Br substituting for S (site 3 of 3) in Cd5ZnS5Se in R3 (1 in 10) was studied in DFT (LDA) (remark: doubtful: it includes the strain energy of another functional's geometry), where its ΔE_sub equals 0.98 eV.
A Sn_Al center in inverse perovskite AlCCe₃ (1 in 8) was studied in hybrid DFT (HSE06) (remark: doubtful: it includes the strain energy of another functional's geometry), where its ΔE_sub equals -1.82 eV.
A N_C center in CHf₂Tl MAX phase (1 in 8) was studied in PET-MAD-S 1.6 (machine-learned potential), where its ΔE_sub equals -1.42 eV.
Within hybrid DFT (HSE06), a Cl_Se center in Al₄C₂SSe in I4̄ (1 in 8) is found to have a ΔE_sub of 1.10 eV.
Within DFT (r2SCAN), a Pd_Co center in gamma′-Co₃Ti (1 in 24) (remark: doubtful) is found to have a ΔE_sub of -0.39 eV.
Within DFT (PBEsol), a Cl_S center in HgMgS₂ in I4̄2d (1 in 16) is found to have a ΔE_sub of 0.09 eV.
I substituting for Se in a sheet of PtSSe (1 in 12) was studied in hybrid DFT (HSE06) (remark: doubtful: a missing or small moment may come from starting with too little spin, or none), where its ΔE_sub equals 1.69 eV.
Hf substituting for Ca (15-fold site) in Ca3Cu8Ga3 in P-1 (1 in 6) was studied in rMS-RPBEl (remark: doubtful: it includes the strain energy of another functional's geometry), where its ΔE_sub equals -0.33 eV.
An As_Zn center in N₆Zn in C2 (1 in 4) was studied in DFT (r2SCAN), where its ΔE_sub equals 3.30 eV.
An Ag_Nb center in L12 NbRu₃ (1 in 8) was studied in hybrid DFT (HSE06) (remark: doubtful), where its ΔE_sub equals 4.01 eV.
Within DFT (r2SCAN), Ti substituting for Nb in TaNbW2 in F-43m (1 in 8) is found to have a ΔE_sub of 0.13 eV.
Within PET-OMat-S (machine-learned potential), a Pt_Sn center in kesterite Cu₂Se₄SnZn (1 in 5) is found to have a ΔE_sub of 1.55 eV.